Computed values

formula & symmetry & theory & result \\
\hline
C12H22N4O10 & P-1 & r2SCAN+rVV10 & electron effective mass me* (2° off the b-axis) 3.8 m_0; effective mass of electrons at an angle of 23° to the normal of the (100) plane 26 m_0 \\
TlTm2CuS4 & Cmcm & r²SCAN & NN Cu–S separation 2.31 Å; NN Tm–S separation 2.67 Å; NN Tl–S separation 3.10 Å \\
C16H8Cl2Cu2N4O2 & P-1 & r2SCAN+rVV10 & C45 2.0 GPa; C46 -7.4 GPa; C56 -0.9 GPa \\
SrIrCl6 & C2/c & r2SCAN+rVV10 & average volume per atom 24.3 Å^3/atom \\
Pt2Te4Cl & R-3m & r2SCAN+rVV10 & per-atom electron population of the occupied Pt(5d) states 8.9; occupied Pt 5d band center relative to the Fermi level -3.93 eV; per-atom electron population of the occupied Te(5s) states 1.9; occupied Te 5s band center relative to the Fermi level -11.53 eV; per-atom electron population of the occupied Te(5p) states 4.0; occupied Te 5p band center relative to the Fermi level -3.49 eV \\
MnTaS4 & P2/m & r2SCAN+rVV10 & mean Mn Bader volume 9.5 Å3; mean Ta Bader volume 11.8 Å3; mean S Bader volume 24.7 Å3 \\
LaIr2Al5 & Immm & r²SCAN & lightness in the CIE L*a*b* color space 77; a* coordinate in CIELAB color space 1; CIELAB b* 0.00; chroma C* 1 \\
Y4BiTe2Se & P2/m & r2SCAN+rVV10 & NN Y–Se separation 2.89 Å; NN Y–Bi separation 3.05 Å; NN Y–Te separation 3.05 Å \\
CaScMg2Pd4 & R-3m & r²SCAN & C11 138 GPa; C12 71.4 GPa; C13 60.6 GPa; C33 77.0 GPa; C44 25.8 GPa; C14 -11.6 GPa \\
VMnGa2 & P4/mmm & r²SCAN & unscreened Drude plasma energy 3.33 eV; smallest principal value of unscreened ħω_p 2.37 eV; first (lowest) plasmon energy 16.79 eV; solar absorptivity of the opaque material 44 %; luminous transmittance of a 10 nm thick film 23 %; hyperbolic bandwidth 0.00 eV \\
CuCo3(PO4)4 & Pm & r2SCAN+U & effective electron mass in the b direction 0.54 m_0; effective electron mass at 23° to the [101] direction 34 m_0 \\
Y3Pd2Sn4 & C2/m & r²SCAN & electric field gradient (EFG) Vzz at palladium nuclei 2.49 ×10²¹ V/m²; EFG asymmetry parameter η at the Pd site 0.95; modulus of the palladium nuclear quadrupole coupling e²Qq/h 39.8 MHz; highest ν_NQR(Pd) 10.6 MHz \\
SrCaPd & P21/m & r2SCAN+rVV10 & free-carrier plasma frequency 2.79 eV; √⟨v_F²⟩ 4.43 ×10⁵ m/s; bulk resistivity × electron mean free path 30.6 ×10⁻¹⁶ Ω m²; minimum unscreened plasma frequency 2.54 eV; max. plasma freq. 3.06 eV; ρλ product along the best axis 26.6 ×10⁻¹⁶ Ω m² \\
V2MnNiIr2Al2 & P-4m2 & r²SCAN & free-carrier plasma frequency 3.79 eV; √⟨v_F²⟩ 3.41 ×10⁵ m/s; bulk resistivity × electron mean free path 12.4 ×10⁻¹⁶ Ω m²; minimum unscreened plasma frequency 3.31 eV; max. plasma freq. 4.60 eV; ρλ product along the best axis 9.60 ×10⁻¹⁶ Ω m² \\
CdIr2Se4 & Fd-3m & r²SCAN & avg. Bader charge (Cd) 0.75 e; avg. Bader charge (Ir) 0.29 e; avg. Bader charge (Se) -0.33 e \\
Sr3Ag2Sn4 & C2/m & r²SCAN & formation energy -0.56 eV/atom \\